With r²SCAN+rVV10, we obtain for CaCd2P2(0001) [P-3m1] deposited on Cu3PSe4(010) [Pmn2_1], fit 2 a work of separation of 0.675 J/m², a shortest distance across of 2.16 Å and an interface dipole of -0.308 eV. With r²SCAN+rVV10, we obtain for W(100) [Im-3m] deposited on TaON(11-1) [P2_1/c] (remark: this method failed a lab check: work of separation) a work of separation of 3.61 J/m².